crystal	symmetry	system	method	remark	result
In₂GaF₅	C2/c, no. 15	hydrogen interstitial	HSE06	-	(-/+) level relative to the valence band maximum 1.58 eV; (-/+) level's depth below the conduction band minimum 1.33 eV
Al2HfO5	Cmcm	O vacancy, site 8f at 0 0.31 0.56	r²SCAN with HSE06 band edges	further charges may be stable	(0/2+) level relative to the valence band maximum 5.12 eV; (0/2+) level's depth below the conduction band minimum 1.70 eV
cubic Sc₂O₃	-	complex of nitrogen on the oxygen site and nitrogen on the oxygen site	HSE06	the host may rearrange around N_O–N_O(+4)	(3+/4+) level relative to the valence band maximum 0.79 eV; (3+/4+) level's depth below the conduction band minimum 4.91 eV
Hf3SiO8	I-42m	O vacancy, site 8i at 0.2 0.2 0.42	r²SCAN with HSE06 band edges	-	(0/2+) level relative to the valence band maximum 3.94 eV; (0/2+) level's depth below the conduction band minimum 2.38 eV; (-/0) level relative to the valence band maximum 5.53 eV; (-/0) level's depth below the conduction band minimum 0.79 eV; (2-/-) level relative to the valence band maximum 5.81 eV; (2-/-) level's depth below the conduction band minimum 0.50 eV
GeSe₂	Fdd2, no. 43	hydrogen interstitial	HSE06	further charges may be stable	(-/+) level relative to the valence band maximum 1.68 eV; (-/+) level's depth below the conduction band minimum 0.80 eV
hexagonal BN	-	nitrogen interstitial	HSE06	-	(0/+) level relative to the valence band maximum 0.44 eV; (0/+) level's depth below the conduction band minimum 5.08 eV; (-/0) level relative to the valence band maximum 2.01 eV; (-/0) level's depth below the conduction band minimum 3.51 eV; (3-/-) level relative to the valence band maximum 3.55 eV; (3-/-) level's depth below the conduction band minimum 1.97 eV
n = 2 Ruddlesden–Popper Sr₃Ti₂O₇	-	titanium vacancy	HSE06	-	(+/2+) level relative to the valence band maximum 0.85 eV; (+/2+) level's depth below the conduction band minimum 2.61 eV; (0/+) level relative to the valence band maximum 0.88 eV; (0/+) level's depth below the conduction band minimum 2.58 eV; (2-/0) level relative to the valence band maximum 1.31 eV; (2-/0) level's depth below the conduction band minimum 2.14 eV
gamma-Ca₂SiO₄	Pnma, no. 62	oxygen vacancy, site 8d at 0.16 0.56 0.3	HSE06	further charges may be stable	(0/2+) level relative to the valence band maximum 3.35 eV; (0/2+) level's depth below the conduction band minimum 2.60 eV